Computed values

Ru₄Co₅Ni intermetallic (space group P6̄m2)
functional: MS-B86bl
remark: doubtful: it includes the strain energy of another functional's geometry
formation energy: 0.12 eV per atom

AgSi₂Bi₂As (space group Cc)
functional: GGA-PBEsol
calculated band gap: 0.00 eV

GaMnIr₂ intermetallic (space group P4/mmm), parallel (FM) spin order
functional: OFR2
calculated band gap: 0.00 eV

fcc iridium (space group Fm3̄m), (110)-plane biaxial strain: -1.5%
functional: r²SCAN
electronic DOS in a window of about ±0.2 eV centered on the Fermi energy: 0.867 states/eV per atom
average Fermi velocity: 8.198 10⁵ m/s
energy relative to the unstrained structure: 16.75 meV atom⁻¹
mean biaxial stress (tension positive): -12.86 GPa